1. Sc$_3$RuCu$_2$ (space group P4/mmm): DFT (PBEsol) (remark: without LO-TO splitting) highest zone-center phonon 292 cm-1
2. Sc$_2$Co (space group I4/mcm): hybrid DFT (HSE06) (remark: without LO-TO splitting) highest zone-center phonon 257 cm-1
3. Ag$_2$CuAsO$_4$ (space group P1): SevenNet-0 (machine-learned potential) (remark: without LO-TO splitting) highest zone-center phonon 734 cm-1
4. MoPt$_3$ (space group P6$_3$/mmc): DFT (r2SCAN) (remark: without LO-TO splitting) highest zone-center phonon 202 cm-1
5. Ga3Al2P3As2 (space group Imm2): MACE-MPA-0 (machine-learned potential) (remark: without LO-TO splitting) highest zone-center phonon 419 cm-1
6. manganese aluminum (MnAl) (space group Pm$\bar{3}$m), +2% biaxial strain in the (111) plane: DFT (r2SCAN) (remark: without LO-TO splitting) highest zone-center phonon 312 cm-1
7. Pd$_2$NiGa (space group P4/mmm): DFT (PBEsol) (remark: without LO-TO splitting) highest zone-center phonon 238 cm-1
8. molybdenum trichloride (MoCl$_3$) (space group R$\bar{3}$c): DFT (PBEsol) (remark: without LO-TO splitting) highest zone-center phonon 351 cm-1
9. Ta$_4$CuAg$_2$ (space group Cmmm): hybrid DFT (HSE06) (remark: without LO-TO splitting) highest zone-center phonon 307 cm-1
10. Ge4SiC3 (space group P3m1): GFN1-xTB (tight binding) (remark: without LO-TO splitting) highest zone-center phonon 1045 cm-1
11. Zr2N2Se (space group P63/mmc), at 8 GPa: hybrid DFT (HSE06) (remark: without LO-TO splitting) highest zone-center phonon 683 cm-1
12. A15 V3Ge (space group Pm-3n), -1.5% uniaxial strain along [001], other dimensions held: PET-OMAD-S (machine-learned potential) (remark: without LO-TO splitting) highest zone-center phonon 283 cm-1
13. yttrium niobate (YNbO$_4$) (space group P2/c), +2.4% uniaxial strain along [100], other dimensions held: hybrid DFT (HSE06) (remark: without LO-TO splitting) highest zone-center phonon 807 cm-1 [observed: unstrained YNbO4 (M fergusonite (monoclinic), C2/c): highest zone-centre phonon 832 cm⁻¹ (Raman-active modes only, Raman spectroscopy)]
14. Ta3In (space group Pm-3n): PET-OMat-S (machine-learned potential) (remark: without LO-TO splitting) highest zone-center phonon 212 cm-1
15. YHfNbO$_6$ (space group P$\bar{3}$1c): vdW-DF3-opt1 (remark: without LO-TO splitting) highest zone-center phonon 716 cm-1
16. CsTlO$_2$ (space group R3m): DFT (r2SCAN) (remark: without LO-TO splitting) highest zone-center phonon 409 cm-1